First-principles data

hybrid DFT (HSE06) run on interstitial H in amorphous InGaZnO4, Fermi level at the conduction band minimum, against ½H2 (remark: a learned potential made the glass; not checked against measurements) finished: standard deviation over sites of the formation energy (charge +1) = 0.24 eV, standard deviation over sites of the formation energy (charge -1, counting only the hydride at -1) = 0.31 eV
hybrid DFT (HSE06) run on an O vacancy holding one H in amorphous In-Ga oxide (In:Ga = 1:1), Fermi level at the conduction band minimum, against ½O2 and ½H2 (remark: a learned potential made the glass; not checked against measurements; some of its traps are shallow in r2SCAN, and may ionise in a larger cell) finished: standard deviation over sites of the formation energy (charge -1) = 0.47 eV
HSE06 (relaxed in HSE06) run on Cl_O defect in a-In-Ga-Zn-O with a cation ratio of In:Ga:Zn = 10:1:1, Fermi level at the conduction band minimum, against ½Cl2 and ½O2 (remark: a learned potential made the glass; not checked against measurements; some sites trap no further electrons) finished: standard deviation over sites of the formation energy (charge +1) = 0.65 eV
DFT (r2SCAN) run on Cl_O in a-Ga2O3, Fermi level at the conduction band minimum, against ½Cl2 and ½O2 (remark: a learned potential made the glass; not checked against measurements) finished: standard deviation over sites of the formation energy (charge +1) = 0.52 eV, standard deviation over sites of the formation energy (charge -1) = 0.60 eV